Simulation summary

Formula & Symmetry & Theory & Result \\
\hline
MgZr₃ & Pm-3n, No. 223 & DFT-r2SCAN & formation energy 0.12 eV/atom \\
AlIn₃O₆ & Ia-3, No. 206 & DD-r2SCANH with spin-orbit coupling & excess of the least direct gap over the band gap by DD-r2SCANH 0.15 eV \\